Sn substituting for Al (site 2 of 3) in Y2AgAl8 (Cmmm) (1 in 24) was studied in DFT-r2SCAN, where its D(E) averaged from about 0.4 eV below to about 0.4 eV above E_F equals 0.352 states/eV per atom.